- Cu₃Ni [Pm3̄m]: PBEsol bulk modulus 188 GPa
- LuCdPO [R3̄m]: PBEsol bulk modulus 99 GPa
- AuTaO3 [R-3c]: N12 bulk modulus 217 GPa
- ScZrAl [P4/nmm]: HSE06 bulk modulus 85 GPa
- Li₄Ge₄AsP₃ [R3m]: HSE06 bulk modulus 40 GPa
- In₄GaAs₂P₃ [R3m]: PET-OMat-S (machine-learned potential) bulk modulus 55 GPa
- Ag2HgGeTe4 [I-42m]: PET-OMAD-S (machine-learned potential) bulk modulus 44 GPa
- Y₂PtZn [Amm2]: PET-OMAD-S (machine-learned potential) bulk modulus 80 GPa